DFT results

## single Nb atom on freestanding 1H-MoS2 monolayer with one S vacancy in the top S layer, adsorbed from above
r2SCAN+rVV10 results
electrons lost by Nb according to Bader charge analysis: 0.96 e
Hirshfeld atomic spin moment, Nb: 0.94 μB
total spin moment of the cell: 1 μB
r_min(Nb–Mo): 2.62 angstrom
r_min(Nb–S): 2.69 angstrom